Computed values

Compound  Case  Theory  Remark  Shortest bond from adsorbate Zn to surface Ga [Å]  Shortest bond from adsorbate C to surface Ga [Å]  Shortest bond from adsorbate Zn to surface O [Å]  Largest change in Zn-C bond length on adsorption [Å]  Largest change in C-H bond length on adsorption [Å]
ZnEt2 adsorbed on bare β-Ga2O3(010)  coverage 0.73 per nm², intact  r2SCAN+rVV10  the surface is metastable, as it has a lower form; at best metastable, as a reacted form is lower in r2SCAN+rVV10  2.40  2.08  1.96  0.312  0.024